DFT results

PET-MAD-S 1.6+D3(BJ) (machine-learned potential) run on Cu₃FrS₂ (P3̄m1, No. 164) (remark: doubtful: it relaxed to a cell whose proportions differ from the given one's by over 8%) finished: lowest optical phonon frequency at Γ (imaginary shown as negative) = 53.67 1/cm
MACE-MPA-0 (machine-learned potential) run on YCoGe (P63/mmc) finished: lowest optical phonon frequency at Γ (imaginary shown as negative) = 68.34 1/cm
PET-OMat-S (machine-learned potential) run on TaAs (I41md) finished: lowest optical phonon frequency at Γ (imaginary shown as negative) = 122.4 1/cm
r2SCAN meta-GGA run on TaAuF₆ (P4₂/mcm, No. 132) finished: lowest optical phonon frequency at Γ (imaginary shown as negative) = -38.85 1/cm, average high-frequency dielectric constant = 2.739, isotropically averaged refractive index n(λ → ∞) = 1.655
PET-OMat-S (machine-learned potential) run on Nb3SnO8 (P2) finished: lowest optical phonon frequency at Γ (imaginary shown as negative) = 65.82 1/cm
r2SCAN meta-GGA run on antiperovskite AlLu₃C (Pm3̄m, No. 221) finished: lowest optical phonon frequency at Γ (imaginary shown as negative) = 91.22 1/cm
HSE06 hybrid DFT run on Al₂SiSe (R3̄m, No. 166) finished: lowest optical phonon frequency at Γ (imaginary shown as negative) = 31.99 1/cm
PET-OMat-S (machine-learned potential) run on VCrF₆ (R3̄, No. 148) finished: lowest optical phonon frequency at Γ (imaginary shown as negative) = 112.0 1/cm
HSE06 hybrid DFT run on MnCrHf₂ (Fm3̄m, No. 225) finished: lowest optical phonon frequency at Γ (imaginary shown as negative) = 133.1 1/cm
HISS run on LiSc4Ru2 (R-3m) finished: lowest optical phonon frequency at Γ (imaginary shown as negative) = 95.77 1/cm
DFT (PBEsol) run on SnAlNb₄ (I422, No. 97) finished: lowest optical phonon frequency at Γ (imaginary shown as negative) = 82.59 1/cm
PET-OMAD-S+D3(BJ) (machine-learned potential) run on C₆H₁₆Al₂Cl₄N₂ (P1̄, No. 2) finished: lowest optical phonon frequency at Γ (imaginary shown as negative) = 43.02 1/cm
PET-MAD-S 1.6 (machine-learned potential) run on AlMoO₂ (R3̄m, No. 166) finished: lowest optical phonon frequency at Γ (imaginary shown as negative) = 164.2 1/cm
MACE-MPA-0 (machine-learned potential) run on CuCo₂W (I4/mmm, No. 139) finished: lowest optical phonon frequency at Γ (imaginary shown as negative) = 147.2 1/cm
PET-OMat-S (machine-learned potential) run on Ta2RuCo3 (R-3m) finished: lowest optical phonon frequency at Γ (imaginary shown as negative) = -63.56 1/cm
PET-OMat-S (machine-learned potential) run on Ba₄GeBr₁₀ (I4/m, No. 87) finished: lowest optical phonon frequency at Γ (imaginary shown as negative) = -74.20 1/cm